compound, space group, functional, remark, enthalpy of mixing ΔH_mix from the Cm end members SnWMoS₆ and SnWMoSe₆ [meV per atom]
SnWMoSeS5, Cm, PET-OMat-S (machine-learned potential), doubtful: it includes the strain energy of another functional's geometry, -4.869